Simulation summary

[HISS] Ti4FeZn (110) in P4/mmm, tetragonal, 10.4 Å slab (remark: doubtful: it includes the strain energy of another functional's geometry): surface energy = 2.48 J/m2
[EAM (force field)] CoCu2Al (11-20) in R3m, rhombohedral, 3.9 Å slab: surface energy = 1.72 J/m2
[HSE06 hybrid DFT] Ti2W (010) in P21/m, monoclinic, 8.9 Å slab (remark: doubtful: it includes the strain energy of another functional's geometry): surface energy = 2.26 J/m2
[BEEF-vdW] SrPdSb (11-20) in P63/mmc, hexagonal, 6.7 Å slab (remark: doubtful: it includes the strain energy of another functional's geometry): surface energy = 0.85 J/m2